With r2SCAN meta-GGA, we obtain for CsTiSeS2 (space group P-1) a reciprocal of the direction-averaged inverse hole effective mass of 1.336 m_e. With r2SCAN+SOC, we obtain for a (10-11)-oriented surface of Li2CaAg2As2 (space group R-3m) (film thickness 3.7 Å) (remark: doubtful: it includes the strain energy of another functional's geometry) a surface energy σ of 0.97 J/m².